Simulation summary

compound; symmetry; case; theory; result
MgCa2AsSb; Cmc2_1; -; r²SCAN; calculated band gap 1.40 eV
NbTaIn2O8; P2; under biaxial strain of +1.5% in the (010) plane, other dimensions fixed; r²SCAN; "mean distance to the nearest neighbour 1.973 Å; shortest distance from Ta to its first shell of neighbours 1.907 Å; longest distance from Ta to its first shell of neighbours 2.139 Å"